First-principles data

r²SCAN+rVV10 gives C$_{13}$H$_{16}$N$_2$O$_3$Pd in #2 a mean Bader basin volume (N) of 16.0 Å³, a mean Bader basin volume (H) of 5.9 Å³, a mean Bader basin volume (Pd) of 18.9 Å³, a mean Bader basin volume (C) of 9.3 Å³ and a mean Bader basin volume (O) of 15.7 Å³.